Computed values

Within r2SCAN, LaMg3As3 (space group Pnma) is found to have an effective electron mass in the b direction of 0.26 m₀, an effective electron mass in the c direction of 0.36 m₀ and an electron effective mass along the a axis of 1.8 m₀.
Within r²SCAN shifted to the HSE06 gap, AgF4Rh (space group C2/c) is found to have a b-axis refractive index at 589 nm of 1.82, a 589 nm refractive index for polarization 59° off the c-axis of 1.84 and a n(589 nm) at 21° from the a axis of 1.97.
Mg2TaNbN4 (space group P2/m) was studied in r2SCAN, where its bulk modulus equals 230 GPa.
FeMn3Ta2 (space group R-3m) was studied in r2SCAN, where its highest spin moment in any atom-centred sphere equals 2.29 μ_B.
VZn13 (space group C2/m) was studied in r2SCAN, where its nearest-neighbour Zn–Zn distance equals 2.54 Å and its NN V–Zn separation equals 2.60 Å.
Within HSE06, Br6InTiTl2 (space group P-1) is found to have a largest magnitude of the magnetisation integrated over one Ti-centred atomic sphere of 0.87 μ_B.
Within r²SCAN+rVV10, BaSrRh2Si2 (space group P4mm) (remark: metallic, and in good metals electrons carry most of the heat) is found to have a B/G ratio of 1.41, a longitudinal elastic wave velocity (v_l) of 3.80 km/s, a shear sound velocity of 2.29 km/s, an average acoustic velocity of 2.54 km/s, a Debye temperature of 255 K and a lower limit of lattice thermal conductivity of 0.53 W m⁻¹ K⁻¹.
Cl7CsPb3 (space group C2/m) was studied in r²SCAN+rVV10, where its energy separation between the two highest valence bands equals 0.00 eV.
Within r²SCAN+rVV10, ordered K1.5Na0.5MgCl4 (space group P-3m1) is found to have a ⟨V_Bader⟩(K) of 23.7 Å³, a ⟨V_Bader⟩(Na) of 8.3 Å³, a ⟨V_Bader⟩(Mg) of 5.8 Å³ and a ⟨V_Bader⟩(Cl) of 37.9 Å³.
Within r²SCAN with spin–orbit coupling, Rb2PbHf3O8 (space group R3m) is found to have a spin splitting ΔE_VB of 12 meV, a conduction-band spin splitting Δ_c of 12 meV and a conduction-band spin-splitting coefficient α of 0.20 eV Å.
CsScSe5U (space group Cmcm) was studied in r²SCAN+rVV10, where its calculated min. direct gap equals 0.74 eV and its calculated SOC-corrected band gap equals 0.68 eV.
Within r²SCAN+U, CaO3V (space group P-1) is found to have a hull distance of 65 meV per atom and a ρ_calc of 3.88 g/cm^3. In experiments on CaO3V (perovskite type, Pnma), the density is 4.291 g/cm³ (X-ray cell volume).
Al2BaCu (space group R-3m) was studied in r2SCAN, where its D(E_F) equals 0.47 per eV per atom.
C20H24CuN18O8 (space group P-1) was studied in r²SCAN+rVV10, where its NN O–H separation equals 0.97 Å, its NN C–H separation equals 1.08 Å, its NN O–N separation equals 1.25 Å, its nearest-neighbour N–N distance equals 1.28 Å, its NN C–N separation equals 1.32 Å and its nearest-neighbour C–C distance equals 1.39 Å.
C9H7I2Mo (space group P-1) was studied in r²SCAN+rVV10, where its heat of formation equals -0.01 eV/atom.
Within r²SCAN+U, Ba2NiO6Rh (space group Fm-3m) is found to have a Bader partial charge averaged over Ba sites of 1.60 e, a Bader partial charge averaged over Ni sites of 1.41 e, a Bader partial charge averaged over Rh sites of 1.93 e and a Bader partial charge averaged over O sites of -1.09 e.